{"compound": "gaseous YOF", "system": "name: fluorooxoyttrium", "method": "G0W0@ωB97X-D3(BJ)//ωB97X-D3(BJ)", "remark": "not checked against measurements", "binding energy of occupied level 7 (counted from the highest, with levels of like energy grouped) [eV]": 32.7, "binding energy of occupied level 8 (counted from the highest, with levels of like energy grouped) [eV]": 34.5}
{"compound": "gaseous Cu(nacnac)(NCMe)", "system": "name: (acetonitrile)(N,N'-dimethyl-2,4-pentanediiminato)copper", "method": "G0W0@ωB97X-D3(BJ)//ωB97X-D3(BJ)", "remark": "not checked against measurements", "binding energy of occupied level 7 (counted from the highest, with levels of like energy grouped) [eV]": 10.6, "binding energy of occupied level 8 (counted from the highest, with levels of like energy grouped) [eV]": 10.9, "binding energy of occupied level 9 (counted from the highest, with levels of like energy grouped) [eV]": 11.2, "binding energy of occupied level 10 (counted from the highest, with levels of like energy grouped) [eV]": 12.3, "binding energy of occupied level 11 (counted from the highest, with levels of like energy grouped) [eV]": 12.5, "binding energy of occupied level 12 (counted from the highest, with levels of like energy grouped) [eV]": 12.6}
{"compound": "gaseous Hf(NMe2)2(OH)", "system": "name: bis(dimethylamido)(hydroxo)hafnium", "method": "G0W0@ωB97X-D3(BJ)//ωB97X-D3(BJ)", "remark": "not checked against measurements", "binding energy of occupied level 7 (counted from the highest, with levels of like energy grouped) [eV]": 11.9, "binding energy of occupied level 8 (counted from the highest, with levels of like energy grouped) [eV]": 12.8, "binding energy of occupied level 9 (counted from the highest, with levels of like energy grouped) [eV]": 13.2, "binding energy of occupied level 10 (counted from the highest, with levels of like energy grouped) [eV]": 13.7, "binding energy of occupied level 11 (counted from the highest, with levels of like energy grouped) [eV]": 15.0, "binding energy of occupied level 12 (counted from the highest, with levels of like energy grouped) [eV]": 15.3}
{"compound": "gaseous Si(NMe2)(OH)", "system": "name: (dimethylamido)(hydroxo)silicon", "method": "G0W0@ωB97X-D3(BJ)//ωB97X-D3(BJ)", "binding energy of occupied level 7 (counted from the highest, with levels of like energy grouped) [eV]": 14.3, "binding energy of occupied level 8 (counted from the highest, with levels of like energy grouped) [eV]": 15.4, "binding energy of occupied level 9 (counted from the highest, with levels of like energy grouped) [eV]": 15.8, "binding energy of occupied level 10 (counted from the highest, with levels of like energy grouped) [eV]": 16.3, "binding energy of occupied level 11 (counted from the highest, with levels of like energy grouped) [eV]": 18.2}
{"compound": "gaseous ScPhCl2", "system": "name: dichloro(phenyl)scandium", "method": "G0W0@ωB97X-D3(BJ)//ωB97X-D3(BJ)", "remark": "not checked against measurements", "binding energy of occupied level 7 (counted from the highest, with levels of like energy grouped) [eV]": 12.6, "binding energy of occupied level 8 (counted from the highest, with levels of like energy grouped) [eV]": 12.8, "binding energy of occupied level 9 (counted from the highest, with levels of like energy grouped) [eV]": 13.1, "binding energy of occupied level 10 (counted from the highest, with levels of like energy grouped) [eV]": 14.0, "binding energy of occupied level 11 (counted from the highest, with levels of like energy grouped) [eV]": 15.1, "binding energy of occupied level 12 (counted from the highest, with levels of like energy grouped) [eV]": 15.5}
{"compound": "gaseous RuH2(PF3)2", "system": "name: dihydridobis(trifluorophosphine)ruthenium", "method": "G0W0@ωB97X-D3(BJ)//ωB97X-D3(BJ)", "remark": "not checked against measurements", "binding energy of occupied level 7 (counted from the highest, with levels of like energy grouped) [eV]": 14.2, "binding energy of occupied level 8 (counted from the highest, with levels of like energy grouped) [eV]": 15.8, "binding energy of occupied level 9 (counted from the highest, with levels of like energy grouped) [eV]": 16.2, "binding energy of occupied level 10 (counted from the highest, with levels of like energy grouped) [eV]": 17.3, "binding energy of occupied level 11 (counted from the highest, with levels of like energy grouped) [eV]": 18.6, "binding energy of occupied level 12 (counted from the highest, with levels of like energy grouped) [eV]": 19.4}
{"compound": "gaseous C2H5I", "system": "name: iodoethane", "method": "G0W0@ωB97X-D3(BJ)//ωB97X-D3(BJ)", "binding energy of occupied level 7 (counted from the highest, with levels of like energy grouped) [eV]": 20.0}
{"compound": "gaseous ScO(OH)", "system": "name: hydroxooxoscandium", "method": "G0W0@ωB97X-D3(BJ)//ωB97X-D3(BJ)", "remark": "not checked against measurements", "binding energy of occupied level 7 (counted from the highest, with levels of like energy grouped) [eV]": 38.2}
{"compound": "gaseous Ti(NMe2)2", "system": "name: bis(dimethylamido)titanium", "method": "G0W0@ωB97X-D3(BJ)//ωB97X-D3(BJ)", "remark": "not checked against measurements", "binding energy of occupied level 7 (counted from the highest, with levels of like energy grouped) [eV]": 12.9, "binding energy of occupied level 8 (counted from the highest, with levels of like energy grouped) [eV]": 13.6, "binding energy of occupied level 9 (counted from the highest, with levels of like energy grouped) [eV]": 14.8, "binding energy of occupied level 10 (counted from the highest, with levels of like energy grouped) [eV]": 15.2, "binding energy of occupied level 11 (counted from the highest, with levels of like energy grouped) [eV]": 15.3, "binding energy of occupied level 12 (counted from the highest, with levels of like energy grouped) [eV]": 15.7}
{"compound": "gaseous V(SH)3", "system": "name: tris(sulfanyl)vanadium", "method": "G0W0@ωB97X-D3(BJ)//ωB97X-D3(BJ)", "remark": "not checked against measurements", "binding energy of occupied level 7 (counted from the highest, with levels of like energy grouped) [eV]": 10.3, "binding energy of occupied level 8 (counted from the highest, with levels of like energy grouped) [eV]": 10.5, "binding energy of occupied level 9 (counted from the highest, with levels of like energy grouped) [eV]": 10.8, "binding energy of occupied level 10 (counted from the highest, with levels of like energy grouped) [eV]": 11.0, "binding energy of occupied level 11 (counted from the highest, with levels of like energy grouped) [eV]": 11.1, "binding energy of occupied level 12 (counted from the highest, with levels of like energy grouped) [eV]": 11.6}
{"compound": "gaseous AlMe(tBu)", "system": "name: (tert-butyl)(methyl)aluminium", "method": "G0W0@ωB97X-D3(BJ)//ωB97X-D3(BJ)", "remark": "not checked against measurements", "binding energy of occupied level 7 (counted from the highest, with levels of like energy grouped) [eV]": 13.1, "binding energy of occupied level 8 (counted from the highest, with levels of like energy grouped) [eV]": 13.6, "binding energy of occupied level 9 (counted from the highest, with levels of like energy grouped) [eV]": 13.9, "binding energy of occupied level 10 (counted from the highest, with levels of like energy grouped) [eV]": 15.0, "binding energy of occupied level 11 (counted from the highest, with levels of like energy grouped) [eV]": 15.6, "binding energy of occupied level 12 (counted from the highest, with levels of like energy grouped) [eV]": 17.9}
{"compound": "gaseous n-C3F7", "system": "name: heptafluoropropyl radical", "method": "G0W0@ωB97X-D3(BJ)//ωB97X-D3(BJ)", "remark": "not checked against measurements", "binding energy of occupied level 7 (counted from the highest, with levels of like energy grouped) [eV]": 17.1, "binding energy of occupied level 8 (counted from the highest, with levels of like energy grouped) [eV]": 17.6, "binding energy of occupied level 9 (counted from the highest, with levels of like energy grouped) [eV]": 17.9, "binding energy of occupied level 10 (counted from the highest, with levels of like energy grouped) [eV]": 18.5, "binding energy of occupied level 11 (counted from the highest, with levels of like energy grouped) [eV]": 19.5, "binding energy of occupied level 12 (counted from the highest, with levels of like energy grouped) [eV]": 19.9}
{"compound": "gaseous Pt(MeCp)Me2(NH2)", "system": "name: amidodimethyl(methylcyclopentadienyl)platinum", "method": "G0W0@ωB97X-D3(BJ)//ωB97X-D3(BJ)", "remark": "not checked against measurements", "binding energy of occupied level 7 (counted from the highest, with levels of like energy grouped) [eV]": 12.1, "binding energy of occupied level 8 (counted from the highest, with levels of like energy grouped) [eV]": 12.5, "binding energy of occupied level 9 (counted from the highest, with levels of like energy grouped) [eV]": 12.9, "binding energy of occupied level 10 (counted from the highest, with levels of like energy grouped) [eV]": 13.1, "binding energy of occupied level 11 (counted from the highest, with levels of like energy grouped) [eV]": 13.7, "binding energy of occupied level 12 (counted from the highest, with levels of like energy grouped) [eV]": 14.0}
{"compound": "gaseous BFBr2", "system": "name: dibromofluoroborane", "method": "G0W0@ωB97X-D3(BJ)//ωB97X-D3(BJ)", "binding energy of occupied level 7 (counted from the highest, with levels of like energy grouped) [eV]": 17.3, "binding energy of occupied level 8 (counted from the highest, with levels of like energy grouped) [eV]": 17.5, "binding energy of occupied level 9 (counted from the highest, with levels of like energy grouped) [eV]": 19.9}
{"compound": "gaseous HfH2Cl2", "system": "name: dichlorodihydridohafnium", "method": "G0W0@ωB97X-D3(BJ)//ωB97X-D3(BJ)", "remark": "not checked against measurements", "binding energy of occupied level 7 (counted from the highest, with levels of like energy grouped) [eV]": 14.1, "binding energy of occupied level 8 (counted from the highest, with levels of like energy grouped) [eV]": 25.0}
{"compound": "gaseous WF2", "system": "name: tungsten difluoride", "method": "G0W0@ωB97X-D3(BJ)//ωB97X-D3(BJ)", "remark": "not checked against measurements; a ground state's spin is unsure", "binding energy of occupied level 7 (counted from the highest, with levels of like energy grouped) [eV]": 18.3, "binding energy of occupied level 8 (counted from the highest, with levels of like energy grouped) [eV]": 36.3, "binding energy of occupied level 9 (counted from the highest, with levels of like energy grouped) [eV]": 37.5}